Simulation summary

- LiHS (lithium hydrosulfide) [Ama2]: DFT-HSE06 (remark: without LO-TO splitting) highest Γ-point phonon frequency 2682 1/cm